First-principles data

trigonal Zr2N2S in P-3m1, No. 164, at 8 GPa; PET-OMAD-S (machine-learned potential); average lattice thermal conductivity at 300 K 27.59 W/m·K; lattice thermal conductivity perpendicular to the c axis at 300 K 32.97 W/m·K; κL,c(300 K) 16.83 W/m·K; direction-averaged lattice contribution to the thermal conductivity at 300 K with every element isotopically pure 29.70 W/m·K
half-Heusler CdLiP in F-43m, No. 216; PBEsol (remark: doubtful); average lattice thermal conductivity at 300 K 6.827 W/m·K; direction-averaged lattice contribution to the thermal conductivity at 300 K with every element isotopically pure 7.111 W/m·K